| crystal | space group | functional | result |
|---|---|---|---|
| MnCu2Zn | Fm-3m | r²SCAN | elastic stiffness C11 136 GPa; elastic stiffness C12 118 GPa; elastic stiffness C44 97.3 GPa |
| La3SiSb | Cmmm | r2SCAN+rVV10 | La–Si nearest-neighbor distance 3.08 Å; La–Sb nearest-neighbor distance 3.22 Å |
| Sr4P2Se | Fd-3m | HSE | calculated band gap 1.8 eV |
| Y8CoIr2 | C2/m | r²SCAN | zz component of the Co electric-field-gradient tensor in its principal axis system 2.92 ×10²¹ V/m²; Co quadrupolar asymmetry parameter η_Q 0.76; magnitude of e²qQ/h at the Co site 29.7 MHz; highest NQR transition frequency for Co 5.97 MHz |
| PtAg3Au12 | P4/mmm | r²SCAN | ΔE_f 0.0 eV atom⁻¹ |
| AgWCl6 | P-1 | HSE | calculated band gap 0.7 eV |
| LiPbSb | P4/nmm | r2SCAN+rVV10 | m* of holes parallel to the (001) plane 0.11 m_0; hole eff. mass (c direction) 1.1 m_0 |
| ScFeCo2 | R-3m | r²SCAN | Fe–Co nearest-neighbor distance 2.40 Å; Sc–Co nearest-neighbor distance 2.82 Å; Sc–Fe nearest-neighbor distance 2.85 Å |
| MgAg6Sn | P4/mmm | r²SCAN | unscreened intraband plasma energy 7.19 eV; minimum unscreened plasma energy over polarizations 7.04 eV; lowest volume plasmon energy E_p 8.49 eV; −Re(ε)/Im(ε) at a wavelength of 633 nm 1.5; fraction of incident sunlight absorbed by an opaque specimen 21 %; light transmittance τ_v of a 10 nm layer 33 % |
| La3YGa4 | P4/mmm | r²SCAN | interband ε_2 at 3 eV 10; interband ε_2 at 5 eV 5.5 |
| YAg5Zn7 | Imm2 | r²SCAN | unscreened intraband plasma energy 4.56 eV; minimum unscreened plasma energy over polarizations 4.36 eV; lowest volume plasmon energy E_p 9.78 eV; −Re(ε)/Im(ε) at a wavelength of 633 nm 1.8; fraction of incident sunlight absorbed by an opaque specimen 22 %; light transmittance τ_v of a 10 nm layer 38 % |
| Cs2AgRuCl6 | Fm-3m | r2SCAN+rVV10 shifted to the HSE06 gap | direct contribution to the absorption coefficient at 589 nm 1.1 per μm; photovoltaic efficiency limit of a 0.5 μm film from direct optical transitions 13.1 % |
| Ag2HgPdCl6 | P-1 | r2SCAN+rVV10 | ΔE_f -0.7 eV atom⁻¹ |
| K2CeScS4 | P2/m | r2SCAN+rVV10 | electron effective mass along b 0.67 m_0; electron m* at 3° relative to the a axis 0.78 m_0; effective electron mass at 3° to the ab-plane normal 1.2 m_0 |
| ZnFeF5 | P-1 | r2SCAN+U | maximum local spin magnetic moment μ_spin within a sphere 4.08 Bohr magnetons; energy by which the best altermagnetic configuration is favored over the best non-altermagnetic one -0.9 meV per magnetic atom |
| Pd3Ag3Au2 | Immm | r²SCAN | compression modulus 143 GPa |
| MgVF4 | Cmmm | r2SCAN+U | net magnetic moment μ 0.0 μ_B/atom |
| Sm3BeCrS7 | P63 | r²SCAN | net moment of the non-4f electrons 0.00 μB per formula unit |
| BaSr6Ca8 | R-3 | r²SCAN | net magnetic moment μ 0.0 μ_B/atom |
| C14H8N2O6U | P-1 | r2SCAN+rVV10 | mean Bader charge on nitrogen atoms -0.51 e; mean Bader charge on hydrogen atoms 0.09 e; mean Bader charge on uranium atoms 3.10 e; mean Bader charge on carbon atoms 0.28 e; mean Bader charge on oxygen atoms -1.13 e |
| Cs2Mg3NpF12 | R-3m | HSE | calculated smallest direct band-gap energy E_g,dir 4.18 eV |
| Mg2HfNi9 | R-3m | r²SCAN | net magnetic moment μ 0.2 μ_B/atom |
| La5GeS5 | C2/m | r2SCAN+rVV10 | occupation n_5d per La atom 1.9; occupation n_4f per La atom 0.2; centre of gravity of the occupied La 4f states with respect to the Fermi energy -2.65 eV; occupation n_4s per Ge atom 1.3; centre of gravity of the occupied Ge 4s states with respect to the Fermi energy -7.75 eV; occupation n_4p per Ge atom 3.0 |
| quaternary Heusler CrFeCoGa | F-43m | r²SCAN | interband ε_2 at 3 eV 15; interband ε_2 at 5 eV 7.5 |